First-principles data

transition-state theory on optB88-vdW//r2SCAN+rVV10 predicts that the reaction Hf(NMe2)4 → Hf(NMe2)3* + NMe2* (Hf(NMe2)4 = tetrakis(dimethylamido)hafnium) at a full inhibitor layer of p-toluidine (bound by toluidine → C7H8N* + ½ H2; 2.0 per nm²) on W(110) (clean surface) (1.48 nm² cell, gas at 10 Pa) (remark: not checked against measurements; a by-product's leaving isn't counted; an unconfirmed saddle; other bonds change too; the inhibitors move aside, over an unknown barrier; with estimated vibrations) has a common logarithm of the net per-site reaction rate in s⁻¹ at 150 °C, competition from other reactions ignored of -20.2, a common logarithm of the net per-site reaction rate in s⁻¹ at 250 °C, competition from other reactions ignored of -17.7 and a common logarithm of the net per-site reaction rate in s⁻¹ at 350 °C, competition from other reactions ignored of -15.9. r2SCAN on HSE06 geometries gives a complex of C incorporated on the Si sublattice and O incorporated on the N sublattice in β-trisilicon tetranitride (charge 0, spin 1/2, on the N site with 3 Si at a mean 1.73 Å, about Cs symmetry, nucleus: C with 3 N at 1.44 to 1.46 Å, part of the defect and with the most spin) a Voronoi spin population of the atom of 0.647 electrons. PBEsol on HSE06 geometries gives Cr incorporated on the Si sublattice in low quartz (silicon(IV) oxide) (charge +1, spin 1/2, about C2 symmetry, nucleus: Cr with 4 O at 1.67 to 1.68 Å, part of the defect and with the most spin) a Voronoi spin population of the atom of 0.861 electrons. DFT-LDA predicts that TiO₂ in the rutile structure with Y on 2 of the Ti sites and 1 O site left vacant in 8 formula units (lowest arrangement found, (110) film at +2% biaxial strain, space group Imm2, the ideal rutile cell's axes a ≤ b) (remark: the same calculation in r2SCAN+rVV10 missed its lab check; for one orientation of the dopants; r2SCAN+rVV10 missed a lab check of how strain shifts anatase's soft mode; undoped rutile TiO2 comes out much too soft) has a soft-mode frequency ω_s in the a direction of 190 1/cm, a soft TO mode frequency for E ∥ b of 190 1/cm, an ω_soft (E ∥ c) of 125 1/cm, a soft-mode fraction of the ionic dielectric constant along a of 0.66, a proportion of the ionic dielectric response along b arising from the soft phonon of 0.66 and a proportion of the ionic dielectric response along c arising from the soft phonon of 0.26. r2SCAN+rVV10//rev-vdW-DF2 gives Mo(C₆H₆)₂* dissociation into Mo(C₆H₆)* and C₆H₆* on H-precovered Mo(110) (11.4 H/nm²) (1.75 nm² cell) (remark: the same calculation in rev-vdW-DF2 missed its lab check on clean surfaces' barriers; DFT didn't follow the whole path) a forward barrier E_a,fwd, referenced to the adsorbed reactant of 1.14 eV. hybrid DFT (HSE06) predicts that a divacancy formed by removing two adjacent Se atoms from the same plane of a free-standing InSe monolayer (remark: not checked against measurements) has a binding energy (energy released on pairing) for neutral pair from neutral constituents of 0.08 eV. B3LYP-D4/C-PCM gives the third transition state in the aqueous cleavage of the Si-Ge bond of SiH2(OH)-Ge(SiH3)3 (a cluster model of SiGe) by water (3 further explicit waters, in pure water, associative path; at this point: H transfer) a r(Si–Ge_leaving) of 4.868 angstrom and an imaginary frequency (absolute value) of 1408 1/cm. G0W0@r2SCAN + r2SCAN relaxation energies predicts that Nb incorporated on the Al sublattice in wurtzite aluminium nitride in P6₃mc (remark: less sure for a partly filled d or f shell; the host's gap may be too narrow; not converged with the cell's size; not checked against measurements) has a (+/2+) double donor level above the valence band of 3.11 eV. r2SCAN+rVV10 gives the etch step HBr(g) → Br (on 1 Ti) + H (on 1 O) (HBr splitting its H-Br bond, starting over Ti and O) on clean TiO₂(110) (rutile) (1.15 nm² cell) (remark: not checked against measurements; no saddle was found; sensitive to the slab's thickness) an energy barrier from the start of the reaction path of 0.00 eV. DFT-LDA gives wurtzite ZnO with Be on 25% of the cation sites (stress-free, one quasi-random Zn36Be12O48 cell, single domain) (remark: not checked against measurements) an elastic stiffness coefficient c11 (Voigt notation) of 254 GPa, an elastic stiffness coefficient c12 (Voigt notation) of 139 GPa, an elastic stiffness coefficient c13 (Voigt notation) of 122 GPa, an elastic stiffness coefficient c33 (Voigt notation) of 268 GPa and an elastic stiffness coefficient c44 (Voigt notation) of 52 GPa. DFT (r2SCAN) predicts that an extra Cu atom in porous organosilicate glass (SiCOH) with two methyl groups to three Si (charge +1, Fermi level at mid-gap, mean over cells' lowest sites) (remark: not checked against measurements; the glass is a bond-switching model) has a dissolution energy relative to bulk Cu of 2.32 eV and a solution energy (atomic Cu reference) of -1.58 eV. DFT (r2SCAN) predicts that (111) cleavage through a layer of interstitial H in aluminium in Fm-3m (4.84 H per nm² or 1 per 3 primitive cells of the plane, neutral cell, cut between atomic planes 2.30 Å apart) has a traction at a rigid opening displacement of 0.25 Å of 9.04 GPa, a traction at a rigid opening displacement of 0.45 Å of 10.6 GPa, a traction at a rigid opening displacement of 0.65 Å of 9.57 GPa, a traction at a rigid opening displacement of 0.9 Å of 7.64 GPa, a traction at a rigid opening displacement of 1.4 Å of 4.66 GPa and a traction at a rigid opening displacement of 2.2 Å of 2.18 GPa. r2SCAN+rVV10//rev-vdW-DF2 predicts that N₂H₄ adsorbed on (0001)-oriented ruthenium after prior adsorption of 1.9 C₅H₅ groups per nm² (1.59 nm² cell) (remark: the same calculation in rev-vdW-DF2 missed its lab check on clean surfaces; the clean surface's cell may differ in width) has a ΔΔE_ads vs. clean surface (positive = weaker binding) of 0.45 eV. rev-vdW-DF2 predicts that SiH₂OCH(CH₃)₂ on the Si/Ti-terminated C54 TiSi₂(131) surface (a < b < c setting) (remark: this method missed its lab check) has an E_f (vs. CH₄(g), H₂O(g), SiH₄(g), H₂(g)) of -0.76 eV. DFT (PBEsol) gives atomic site-swapping disorder in dipalladium silicide in P-62m (long-range order parameter 0.76, where 1 is ordered and 0 random) (remark: part may come from the host's own distortion; the lattice partly rebuilt itself on relaxing; a cell changed shape, which a film might not allow; not fully relaxed) a r.m.s. atomic displacement √⟨u²⟩ relative to the lattice sites of 0.66 angstrom and a largest principal strain against the perfect crystal at equal volume (in any cell, uncertain by up to 2 points) of 7.9 %. rev-vdW-DF2//r2SCAN+rVV10 predicts that MoCl5 adsorbed on a full inhibitor layer of 3-hexyne (bound by hexyne + H* → C6H11*; 2.5 per nm²), less one molecule per cell, on a-HfO₂ with an OH site density of 6.7 sites/nm² (1.19 nm² cell) (remark: not checked against measurements; one patch of a glass that a learned potential made) has an adsorption energy for molecular (undissociated) adsorption, negative if favorable of -1.12 eV.